Calculated properties

Crystal  Symmetry  System  Functional  Remark  Result
cubic ZnSe  -  B on Zn's site, charge +1  r2SCAN + T-matrix  not checked against measurements; the defect's scattering is probably a little low; a charged defect's resonance can depend on the cell's size  lowest-lying phonon scattering resonance frequency, phase-shift derived, sharp or broad 3.1 THz
solid Os(C5Me5)(C11H11) (C11H11 has SMILES Cc1ccc(C)[c-]2cccc12)  -  hypothetical molecular crystal, P21/c, primitive cell containing 4 f.u., structure prototype: the Ru analog  r2SCAN-D4//rev-vdW-DF2  the same calculation in rev-vdW-DF2 missed its lab check on differences between like compounds  magnitude of the static lattice energy (vibrations neglected) 109.8 kJ mol⁻¹; enthalpy of sublimation at 298 K, estimated as the static sublimation energy minus 2RT 104.8 kJ mol⁻¹; D4 London dispersion contribution to the sublimation energy (no vibrations) 77.8 kJ mol⁻¹
4H-silicon carbide  No. 186  F interstitial neighboring a vanadium-on-Si substitution, 4H polytype, charge 0, on the Si site with 4 C at 1.89 to 1.90 Å, atom: C with 3 Si at 1.86 to 1.93 Å, 1 V at 1.97 Å and 1 F at 2.28 Å, 2.0 Å from the defect  PBEsol ΔSCF on r2SCAN geometries  such values missed their lab check  ΔE_B(C 1s) relative to the same site in the perfect lattice -0.05 eV; ΔE_B(C 1s) relative to the perfect-crystal C site average -0.07 eV
a-In–Ga–Zn–O with cation ratio In:Ga:Zn = 1:4:1  -  O atom (bonded to 2 Ga and 1 Zn at 1.87 to 1.92 Å), defect-free, melt-quenched sample 6  HSE06 on r2SCAN geometries  such values missed their lab check; a learned potential made the glass  ¹⁷O quadrupolar coupling constant C_Q 6.47 MHz
transition-state structure for C diffusing into Ti5Si3(0001) (Si/Ti termination)  -  2.1 carbon atoms nm⁻², on the path linking the energetically preferred shallow (≤ 2.15 Å) and deeper (2.15–4.3 Å) subsurface positions  rev-vdW-DF2  -  largest shift in a host atom's position 0.55 Å; E_strain(host) 1.30 eV
extra Sc atom in OSG (SiCOH) with a methyl group on every Si  -  q = +1 e, averaged over the simulation cells  r2SCAN+rVV10 on r2SCAN geometries  not checked against measurements; the glass is a bond-switching model; a lower path may be missing; a saddle is unconfirmed; charge or spin leaves the guest in some cells  overall barrier to travel 10 Å from the most stable position 4.31 eV
ScAl  Pm-3m  free-standing 1.08 nm diameter [100] nanowire, 16 atoms per repeat, as Al8Sc8  PBEsol on rescaled r2SCAN geometries  functionals differ widely on its moments; its moments gain little, and may vanish with more k-points  maximum atomic magnetic moment 0.00 μ_B
reaction Rh(cod)(Cp)* → Rh(cyclo[CCHCHCHCH])(cod)* + H* on Rh(211) precovered with 1.1 (Cp) per nm²  -  1.78 nm² cell, cod: 1,5-cyclooctadiene  harmonic transition-state theory on r2SCAN+rVV10//rev-vdW-DF2  the same calculation in rev-vdW-DF2 missed its lab check on clean surfaces' barriers; an adsorbate's ring lies on the surface, and has nearly left its metal; the slab's lower magnetic state isn't used; may be too fast, as any rise to the separated fragments isn't counted  decadic logarithm of the forward rate coefficient in s⁻¹ at 200 °C 10.0; decadic logarithm of the forward rate coefficient in s⁻¹ at 300 °C 10.7; decadic logarithm of the forward rate coefficient in s⁻¹ at 400 °C 11.1
InGaZnO4 (R3m) with Hf on 4% of the In sites (4.9×10²⁰ cm⁻³)  -  crystal with Ga and Zn in separate layers, periodic array of neutral dopants, at the undoped r2SCAN lattice, site symmetry 3m, no spin-orbit coupling  r²SCAN  the same calculation in HSE06 missed its lab check; another form is close in energy, and other methods may prefer it  E_F − E_VBM 2.540 eV; shift of the absorption edge to higher energy 0.798 eV; electron effective mass from the plasma frequency 0.359 m_0; bare plasma frequency ω_p 1.37 eV
CH3OH* → CH3O* + H* on Ru(0001) precovered with 1.3 dmpd nm⁻²  -  1.59 nm² cell, dmpd: 2,4-dimethylpentadienyl  rev-vdW-DF2  this method missed its lab check on clean surfaces' barriers; the clean surface's cell may differ in width  change in transition-state energy from the clean surface, with both energies relative to the gas -0.08 eV
aqueous [Cr(C4H3O6)(H2O)3]  -  octahedral, quartet, ligand bound by 1 alcohol O and 2 carboxyl O, protonated at alcohol O; ligand, in any protonation state: L-tartrate  B3LYP-D4/C-PCM with no outer waters  -  highest vibrational wavenumber in the harmonic approximation 3809 1/cm
wurtzite gallium nitride  No. 186  (S_{N}–Ca_{Ga}) defect complex, charge 0, C3v symmetry, local vibrational mode: the 2nd highest of 2, mainly a stretch of Ga-S, degenerate, in a phonon gap  HSE06 at r2SCAN's lattice  its lab check passed, but had no case like this  harmonic vibrational wavenumber 410 1/cm